GaSe-prototype InS (one layer) over a polar α-In2Se3-prototype Ga2Se3 monolayer, 1×1 on 1×1 cells, the polar layer strained to fit, the polar layer's dipole towards GaSe-type InS, which lies on its fourfold side by HSE06-D3(BJ) on r²SCAN+rVV10 geometries (remark: not checked against measurements) -> electrostatic potential step (vacuum above minus below) 1.240 V
2D heterojunction of monolayer SnS2 and polar α-In2Se3-structured monolayer In2Te3, 2×2 on √3×√3 cells, rotated by 30°, the polar layer strained to fit, the polar layer's dipole away from SnS2, which lies on its sixfold side by rev-vdW-DF2 (remark: not checked against measurements; rough, as the gap is nearly or fully closed) -> electrostatic potential step (vacuum above minus below) -0.982 V
2D heterojunction of monolayer GaSe and polar α-In2Se3-structured monolayer Al2Se3, 1×1 on 1×1 cells, the polar layer strained to fit, the polar layer's dipole away from GaSe, which lies on its sixfold side by HSE06-D3(BJ) on r²SCAN+rVV10 geometries (remark: not checked against measurements) -> electrostatic potential step (vacuum above minus below) -1.968 V
2D heterojunction of monolayer HfSe2 and polar α-In2Se3-structured monolayer Ga2Se3, 1×1 on 1×1 cells, the polar layer strained to fit, the polar layer's dipole towards HfSe2, which lies on its fourfold side by r²SCAN+rVV10 (remark: not checked against measurements; rough, as the gap is nearly or fully closed) -> electrostatic potential step (vacuum above minus below) 1.255 V